Simulation summary

Crystal, Space group, Functional, Result
PtVTe4, "P2/m, monoclinic", r²SCAN+rVV10, largest local spin moment inside an integration sphere 1.90 Bohr magnetons
Hf2GaTe, "Cmcm, orthorhombic", r²SCAN+rVV10, V/N 21.5 Å3/atom
Ti4NbRu5, P4/mmm, r2SCAN meta-GGA, mean Bader basin volume V_Bader of Ti 9.1 Å3; mean Bader basin volume V_Bader of Nb 13.1 Å3; mean Bader basin volume V_Bader of Ru 19.4 Å3
La2GaSb4, "P-4m2, tetragonal", r²SCAN+rVV10, magnitude of e²qQ/h at the Ga site 2.15 MHz; highest nuclear quadrupole resonance frequency of gallium 1.07 MHz
CrGeSbO6, "P4_2nm, tetragonal", r²SCAN+U, magnetization M 0.00 μB/atom
yttrium trifluoride, "P6_3/mmc, hexagonal", r2SCAN meta-GGA, basal-plane hole effective mass 2.5 mₑ; hole effective mass along c 3.3 mₑ
Nb6VRu, "I4/mmm, tetragonal", r2SCAN meta-GGA, magnetization M 0.00 μB/atom
Ra2PtCmO6, "Fm-3m, cubic", r2SCAN meta-GGA, CIELAB lightness 46; CIELAB red-green coordinate a* -3; colour coordinate b* -13; colour coordinate C* (CIELAB) 14